First-principles data

1. Ir 6-atom cluster on α-cristobalite SiO₂(101) with 4.9 Cl per square nanometre, lowest-energy structure found, unreacted with the surface: HSE06+D3(BJ)//r²SCAN+rVV10 (remark: the same calculation in r2SCAN+rVV10 missed its lab check; includes a change of depth between the clusters; rests on an intact structure that is metastable against reacting with the surface; the program warned about an electronic state) energy to split into adsorbed clusters of 4 and 2 atoms 4.32 eV
2. 6-atom Sn cluster on Ru(0001) covered by a full monolayer of H in fcc hollow sites, lowest-energy structure found, unreacted with the surface: PBEsol (remark: the same calculation in r2SCAN+rVV10 missed its lab check; a larger cell may hold a lower, longer shape; rests on an intact structure that is metastable against reacting with the surface) energy to split into adsorbed clusters of 4 and 2 atoms -1.13 eV, energy to split into adsorbed clusters of 3 and 3 atoms -1.05 eV
3. monolayer MoTe₂ with an adsorbed Pd_6 cluster, lowest-energy structure found, unreacted with the surface: HSE06+D3(BJ)//r²SCAN+rVV10 (remark: the same calculation in r2SCAN+rVV10 missed its lab check; rests on an intact structure that is metastable against reacting with the surface) energy to split into adsorbed clusters of 4 and 2 atoms 0.55 eV
4. a 6-atom Sb cluster on W(110), with half a layer of O in threefold hollows (2×1), lowest form found, unreacted with the surface: RPBE (remark: the same calculation in r2SCAN+rVV10 missed its lab check; a larger cell may hold a lower, longer shape; the flat form isn't level) energy to split into adsorbed clusters of 4 and 2 atoms -0.27 eV